Computed values

HSE06 predicts that ordered AgIn₀.₅Al₀.₅O₂ [P3̄m1] has a calculated band gap E_g of 2.04 eV.
r²SCAN predicts that Nb6GaC4 [Cmcm] (species: O2) has a negative of the reaction energy for O₂ uptake of 7.97 eV per molecule and a first-step gravimetric O₂ capacity of 1.4 %.
HSE06 predicts that K3SnTe3 [P21/c] has a calculated band gap E_g of 2.02 eV.
r2SCAN+rVV10, from the optical spectrum predicts that FeB-type hafnium monosilicide has a conduction-electron plasma energy of 3.00 eV.
r²SCAN predicts that a (101̄4)-oriented surface of Co8 Hf3 Sc1 [R3m] has an E_surf of 2.49 J/m².
r²SCAN predicts that the (21-31) surface of TbPd2Cu3 [P6/mmm] has a vacuum work function of 4.09 eV.
rev-vdW-DF2 predicts that germanium disulfide (GeS₂) [I4̄2d] has a formation energy from the elements of -0.34 eV/atom. In the lab, GeS2 (phase not stated) shows a formation enthalpy of -125.4 kJ/mol (298 K).
r2SCAN+rVV10 predicts that trisodium phosphate (Na₃PO₄) [Pmn2₁] has a formation energy from the elements of -2.38 eV/atom. In the lab, Na3PO4 (P-421c) shows a formation enthalpy of -457 kcal/mol, or -2.48 eV/atom (298 K).
r²SCAN predicts that a (013)-oriented surface of Ir3 Ni1 Si2 [P2₁/m] (no spin) has an E_surf of 2.07 J/m².
r2SCAN+rVV10 predicts that ordered Mg₀.₅Cd₀.₅Te₀.₇₅Se₀.₂₅ [P4̄m2] has a modulus of rigidity (G) of 14 GPa and a Young's modulus (Y) of 38 GPa.
r2SCAN, with HSE06's ε∞ predicts that Gd6 O12 W1 [R3̄] has an ω_max(Γ) with LO–TO splitting of 784 cm^-1 and a largest principal refractive index of 2.05.
Boltzmann equation in r2SCAN, with Zn's mass set to 24.3 gives pyroxene CaZnGe₂O₆ (temperature: 300, mass of: Zn, mass: 24.3) a wave-like tunneling fraction of the lattice thermal conductivity at 300 K from the Boltzmann transport equation in r2SCAN with the mass of one element altered of 12.65 %, a Γ_4ph/Γ_total of heat-carrying phonons at 300 K (r2SCAN, BTE, mass of one element changed) of 7.6 %, a phonon mean free path at 50% cumulative lattice thermal conductivity at 300 K (BTE, r2SCAN, one element's mass changed) of 20.1 nm, a BTE-calculated LTC along the a axis at 300 K using r2SCAN with one element assigned a different mass of 4.10 W/(m·K), a κ_l,b (300 K, BTE, r2SCAN, mass substitution on one element) of 3.32 W/(m·K) and a κ_ph ∥ c (300 K, phonon BTE, DFT-r2SCAN, modified mass for one element) of 5.71 W/(m·K).
r2SCAN+rVV10 gives Ag1 Al1 Hg2 Te4 [I4̄2m] a modulus of rigidity (G) of 15 GPa and a Young's modulus (Y) of 40 GPa.
r²SCAN gives a (100)-oriented surface of gamma-triphosphorus pentanitride [Imm2] an E_surf of 1.69 J/m².
r²SCAN gives a (0001)-oriented surface of In1 La1 Ni5 [P6₃/mmc] an E_surf of 1.46 J/m².
r²SCAN predicts that S1 Se3 Y3 [I4₁32] has a formation energy from the elements of -2.20 eV/atom.
r2SCAN, intrinsic part, bands filled at 300 K predicts that O12 Sr3 Ta4 [Im3̄m] has a SHC for spin along the spin-current direction (r2SCAN) of 0 ħ/e S/cm and a spin Hall conductivity (r2SCAN) of -55 ħ/e S/cm.
HSE06 gives Ca4 Ge4 O11 [P1] a calculated band gap E_g of 3.08 eV.
r²SCAN predicts that zirconium digermanide (ZrGe₂) [Cmcm] has an rms electron velocity at the Fermi level of 5.80 10⁵ m/s, an ω_p,a of 4.00 eV, a plasma energy along the b direction of 2.16 eV and a c-axis plasma frequency of 4.08 eV.
HSE06 predicts that marcasite-type ruthenium diantimonide [Pnnm] has a 300 K lattice thermal conductivity (LTC) along a from the Peierls–Boltzmann equation using HSE06 of 26.59 W/(m·K), a κ_L along b at 300 K (BTE, HSE06) of 27.78 W/(m·K), a HSE06 lattice thermal conductivity κ_lat in the c direction at 300 K from the phonon Boltzmann equation of 30.46 W/(m·K), a Λ_50 at 300 K (phonon BTE, HSE06) of 65.4 nm, an isotopically pure mean κ_L at 300 K (HSE06, BTE) of 29.87 W/(m·K) and a four-phonon scattering rate normalized to the total rate for heat-carrying phonons at 300 K (BTE at the HSE06 level) of 4.2 %.
r²SCAN predicts that Mg2Si5N8 [Cc] has a r2SCAN-BTE phonon thermal conductivity at 300 K, maximised over all directions of 11.83 W/(m·K).
r²SCAN gives Hf1 Ni12 Zn3 [P4/mmm] a modulus of rigidity (G) of 83 GPa and a Young's modulus (Y) of 219 GPa.
r²SCAN predicts that Ba2 Bi3 Sr3 [P6₃/mcm] has a formation energy from the elements of -1.09 eV/atom.
r²SCAN predicts that a (110)-oriented surface of Ru4 Sc11 [Fm3̄m] has an E_surf of 1.58 J/m².
HSE06 gives zircon-type tantalum borate a 300 K lattice thermal conductivity (LTC) along a from the Peierls–Boltzmann equation using HSE06 of 44.81 W/(m·K), a κ_L along b at 300 K (BTE, HSE06) of 44.81 W/(m·K), a HSE06 lattice thermal conductivity κ_lat in the c direction at 300 K from the phonon Boltzmann equation of 55.76 W/(m·K), a Λ_50 at 300 K (phonon BTE, HSE06) of 198.2 nm, an isotopically pure mean κ_L at 300 K (HSE06, BTE) of 48.64 W/(m·K) and a four-phonon scattering rate normalized to the total rate for heat-carrying phonons at 300 K (BTE at the HSE06 level) of 2.4 %.
Boltzmann equation in r2SCAN, with Zn's mass set to 18.5 predicts that stannite CuZn₂InS₄ [I4̄2m] (temperature: 300, mass of: Zn, mass: 18.5) has a Tr(κ_ph)/3 at T = 300 K from the phonon Boltzmann equation at the r2SCAN level, with one atomic species assigned a different mass of 12.27 W/(m·K), a r2SCAN Boltzmann-transport lattice thermal conductivity κ_l along the best-conducting direction at 300 K after mass substitution on one element of 13.19 W/(m·K), a κ_lat along the lowest-conductivity axis (T = 300 K, BTE, r²SCAN, mass of one atomic species changed) of 10.44 W/(m·K), a ratio of maximum to minimum directional lattice thermal conductivity at 300 K from the Boltzmann transport equation with r2SCAN and an altered atomic mass for one element of 1.26, a mean phonon thermal conductivity of the isotopically pure crystal at 300 K from the Boltzmann transport equation in r2SCAN, with the mass of one element altered of 12.39 W/(m·K) and a mean relative phonon linewidth at 300 K (BTE, r2SCAN, one element's mass changed) of 1.64 %.
r2SCAN+rVV10 gives Cd1 Sb2 Sn2 [R3̄m] a density of 6.93 g/cm^3, an E_hull (compound itself excluded from the hull) of 104 meV atom⁻¹, a cohesive energy E_c of 2.71 eV/atom and a total DOS at the Fermi energy of 0.43 per eV per atom.
r2SCAN+rVV10 gives Hg1 S8 Ti5 [C2/m] a modulus of rigidity (G) of 40 GPa and a Young's modulus (Y) of 100 GPa.
Meep, on r2SCAN with the gap of HSE06 predicts that Sc2Si2O7 [P21/c] has an efficiency of one zone of a flat lens at a wavelength of 365 nm of 37.1 %.
r²SCAN gives Al1 Co2 Pa2 [P4/mbm] a volume of 17.6 A^3/atom.
phonons alone in PBEsol, at 300 K, with spin-orbit coupling predicts that Bi2 La3 Te1 [Immm] has a resistivity due to phonon scattering at 300 K, calculated with spin-orbit interaction of 29.41 μΩ·cm and an electron mean free path at 300 K including spin-orbit coupling of 9.8 nm.
r²SCAN predicts that a (211)-oriented surface of Ca2 Ge2 Pb1 [P4/mbm] has an E_surf of 0.67 J/m².